Simulation summary

Calculations on NbTe3Se8 [No. 12] with HSE06+D3(BJ) yield a density of states within about 0.4 eV of the Fermi energy of 0.302 states/eV per atom. With HSE06, we obtain for ordered PdNi2Zn0.5Cd2.5 [No. 139] (at 6 GPa) a density of states within about 0.4 eV of the Fermi energy of 0.269 states/eV per atom. With r²SCAN, we obtain for PtSnTiHfSe8 [No. 10] a density of states within about 0.4 eV of the Fermi energy of 0.249 states/eV per atom. With WC, we obtain for NiRu3Cu8 [P-3m1] a density of states within about 0.4 eV of the Fermi energy of 0.746 states/eV per atom. Calculations on Mo2LaC2 [No. 139] with HSE06 yield a density of states within about 0.4 eV of the Fermi energy of 0.393 states/eV per atom and an ω_max(Γ) of the simulation cell of 562.7 1/cm. Calculations on Pb5Ge4Si3 [P3m1] with HSE06 yield a density of states within about 0.4 eV of the Fermi energy of 0.225 states/eV per atom. Calculations on Ga6PtNiCo4 [No. 139] (at 10 GPa) with r²SCAN yield a density of states within about 0.4 eV of the Fermi energy of 0.352 states/eV per atom. With SCAN, we obtain for V4WMn [No. 119] a density of states within about 0.4 eV of the Fermi energy of 0.840 states/eV per atom, an electron spin polarization in an energy window around EF of 35.85 % and a largest local spin magnetic moment μ_spin of 3.487 μ_B. Calculations on Ir2Ti2La [No. 69] with GGA-PBEsol yield a density of states within about 0.4 eV of the Fermi energy of 0.881 states/eV per atom. Calculations on CuPtCd4 [P4/mmm] with HSE06 yield a density of states within about 0.4 eV of the Fermi energy of 0.350 states/eV per atom and an ω_max(Γ) of the simulation cell of 156.6 1/cm. Calculations on Ge2Si3C2 [No. 160] (at 4 GPa) with optB86b-vdW yield a density of states within about 0.4 eV of the Fermi energy of 0.155 states/eV per atom. With GGA-PBEsol, we obtain for Ni2CoBa6Ge3 [No. 8] a density of states within about 0.4 eV of the Fermi energy of 0.936 states/eV per atom, an electron spin polarization in an energy window around EF of -9.05 %, an ω_max(Γ) of the simulation cell of 206.7 1/cm and an energy relative to the composition-weighted average of Ba2NiGe and Ba2CoGe in their R3m forms of 0.685 meV per atom. Calculations on TaMoVO6 [No. 102] with r2SCAN+rVV10 (remark: not the ground state) yield a density of states within about 0.4 eV of the Fermi energy of 0.326 states/eV per atom, an electron spin polarization in an energy window around EF of 99.96 % and a largest local spin magnetic moment μ_spin of 1.611 μ_B. Calculations on Sn6AuNi5 [No. 148] (-0.75% biaxial strain parallel to (0001)) with r²SCAN yield a density of states within about 0.4 eV of the Fermi energy of 0.454 states/eV per atom, a total energy per atom referenced to zero strain of 1.163 meV per atom and a mean in-plane stress (negative in compression) of -1.418 GPa. With r²SCAN, we obtain for AlPtY2 [No. 38] a density of states within about 0.4 eV of the Fermi energy of 0.835 states/eV per atom. Calculations on CGe9Si2 [No. 156] with GGA-PBEsol yield a density of states within about 0.4 eV of the Fermi energy of 0.113 states/eV per atom, a G_VRH of 50.57 GPa, an isotropic Young's modulus in the Voigt–Reuss–Hill (VRH) scheme of 125.0 GPa, an elastic constant C11 of 146.2 GPa, an elastic constant C12 of 50.44 GPa and an elastic constant C13 of 31.56 GPa.